Simulation summary

Crystal & Space group & Functional & Result \\
\hline
HfTa2Bi & Cmcm & r²SCAN, intrinsic part, bands filled at 300 K & spin Hall conductivity σSH from the r2SCAN meta-GGA -618 ħ/e S/cm; collinear spin Hall conductivity from r2SCAN with spins parallel to the spin current 392 ħ/e S/cm \\
PaGe3 & Pm-3m & r²SCAN, intrinsic part, bands filled at 300 K & spin Hall conductivity σSH from the r2SCAN meta-GGA -489 ħ/e S/cm; collinear spin Hall conductivity from r2SCAN with spins parallel to the spin current 0 ħ/e S/cm \\
ScSbTe & P4/nmm & r²SCAN, intrinsic part, bands filled at 300 K & spin Hall conductivity σSH from the r2SCAN meta-GGA -115 ħ/e S/cm \\
GeIr4Pd4 & I4/mmm & r²SCAN, intrinsic part, bands filled at 300 K & spin Hall conductivity σSH from the r2SCAN meta-GGA 977 ħ/e S/cm; collinear spin Hall conductivity from r2SCAN with spins parallel to the spin current 668 ħ/e S/cm \\
Ga2GeMoTa8 & Cccm & r²SCAN, intrinsic part, bands filled at 300 K & spin Hall conductivity σSH from the r2SCAN meta-GGA -548 ħ/e S/cm; collinear spin Hall conductivity from r2SCAN with spins parallel to the spin current 120 ħ/e S/cm \\
AuPo2Te3 & Cmcm & r²SCAN, intrinsic part, bands filled at 300 K & spin Hall conductivity σSH from the r2SCAN meta-GGA -150 ħ/e S/cm; collinear spin Hall conductivity from r2SCAN with spins parallel to the spin current 506 ħ/e S/cm \\
AuBi2Te4Tl & R-3m & r²SCAN, intrinsic part, bands filled at 300 K & spin Hall conductivity σSH from the r2SCAN meta-GGA -7 ħ/e S/cm; collinear spin Hall conductivity from r2SCAN with spins parallel to the spin current 33 ħ/e S/cm \\
Bi3PbTl4 & P3m1 & r²SCAN, intrinsic part, bands filled at 300 K & spin Hall conductivity σSH from the r2SCAN meta-GGA 480 ħ/e S/cm; collinear spin Hall conductivity from r2SCAN with spins parallel to the spin current 140 ħ/e S/cm \\
TaW & Cmmm & r²SCAN, intrinsic part, bands filled at 300 K & spin Hall conductivity σSH from the r2SCAN meta-GGA -392 ħ/e S/cm; collinear spin Hall conductivity from r2SCAN with spins parallel to the spin current 234 ħ/e S/cm \\
CuTe5 & Cmcm & r²SCAN, intrinsic part, bands filled at 300 K & spin Hall conductivity σSH from the r2SCAN meta-GGA -119 ħ/e S/cm; collinear spin Hall conductivity from r2SCAN with spins parallel to the spin current 586 ħ/e S/cm \\
CGa3Ta5 & P6_3/mcm & r²SCAN, intrinsic part, bands filled at 300 K & spin Hall conductivity σSH from the r2SCAN meta-GGA -1309 ħ/e S/cm; collinear spin Hall conductivity from r2SCAN with spins parallel to the spin current 461 ħ/e S/cm \\
Ir3Bi2S2 & R-3m & r²SCAN, intrinsic part, bands filled at 300 K & spin Hall conductivity σSH from the r2SCAN meta-GGA 521 ħ/e S/cm; collinear spin Hall conductivity from r2SCAN with spins parallel to the spin current 546 ħ/e S/cm \\